Calculated properties

With HSE06 ΔSCF on r²SCAN+rVV10 geometries, we obtain for a surface Zr atom (bonded to 6 O; 1.8 Å below the adsorbate-free surface's top heavy atom) beside intact adsorbed Ti(NMe2)4 on hydroxylated m-ZrO2(-111) slab with 4.5 bridge-bonded OH per nm² of surface (surface coverage 0.75 nm⁻²) (remark: its lab check passed, but had no case like this; its calibration, in a metal, may not carry over; a bond of the surface opens; less sure for a transition metal in a compound) a core-level Zr 3d5/2 binding energy (from the vacuum level of the adsorbate-free surface, calibrated to one measured line) of 186.29 eV.

With HSE06 ΔSCF on r²SCAN+rVV10 geometries, we obtain for a Zr atom (bonded to 4 Cl, and to 2 Ge of the surface) of intact adsorbed ZrCl4 on bare Si0.5Ge0.5(100), with buckled dimers (p(2×2)) (coverage 0.82 per nm²) (remark: its lab check passed, but had no case like this; one random arrangement of the alloy; its calibration, in a metal, may not carry over; less sure, as electrons probably drifted into a level that the hole pulls down; less sure for a transition metal in a compound) a core-level Zr 3d5/2 binding energy (from the vacuum level of the adsorbate-free surface, calibrated to one measured line) of 186.61 eV.